{"formula": "Ta2Nb3W", "sg": "#65", "xc": "DFT-r2SCAN", "44 component of the elastic stiffness tensor in Voigt notation [GPa]": 39.4, "55 component of the elastic stiffness tensor in Voigt notation [GPa]": 37.7, "66 component of the elastic stiffness tensor in Voigt notation [GPa]": 64.4}
{"formula": "Sn2VCl6", "sg": "#14", "xc": "DFT-HSE06", "theoretical bandgap energy [eV]": 2.91}
{"formula": "TcBr3", "sg": "#59", "xc": "r²SCAN+rVV10", "Bader partial charge averaged over Tc sites [e]": 1.10, "Bader partial charge averaged over Br sites [e]": -0.37}
{"formula": "Th3Ni5", "sg": "#189", "xc": "DFT-r2SCAN", "DOS at the Fermi level (SOC included) [per eV per atom]": 0.52}
{"formula": "K6TcF12", "sg": "P-1", "xc": "r²SCAN shifted to the HSE06 gap", "theoretical absorption onset relative to the band gap [eV]": 0.00, "direct absorption onset at α = 10 μm⁻¹ [eV]": 1.50, "absorption coefficient at 589 nm from direct transitions [per μm]": 0.29, "maximum theoretical PV efficiency for a 0.5-micrometer-thick absorber (direct absorption only) [%]": 22.0}
{"formula": "CaMg2Al2", "sg": "I4/mmm", "xc": "DFT-r2SCAN", "reflectance dip wavelength [nm]": 520, "reflectance at the dip [%]": 51}
{"formula": "Ca8NiAu2", "sg": "#12", "xc": "DFT-r2SCAN", "g(EF) [per eV per atom]": 0.74}
{"formula": "Y2Pd3Pt3", "sg": "#47", "xc": "DFT-r2SCAN", "number of electrons in occupied 4d states per Y atom": 2.1, "centre of gravity of the occupied Y 4d states with respect to the Fermi energy [eV]": -3.04, "number of electrons in occupied 4d states per Pd atom": 9.3, "centre of gravity of the occupied Pd 4d states with respect to the Fermi energy [eV]": -2.64, "number of electrons in occupied 5d states per Pt atom": 9.0, "centre of gravity of the occupied Pt 5d states with respect to the Fermi energy [eV]": -2.81}